r2SCAN predicts that plutonium(III) chloride in P6₃/mmc (remark: doubtful) has a softest optical mode frequency at q = 0 (negative if unstable) of 32.33 1/cm.
LDA gives B2 IrAl in Pm-3m (+1% uniaxial strain along [110]) an average volume per atom of 13.2 Å³/atom.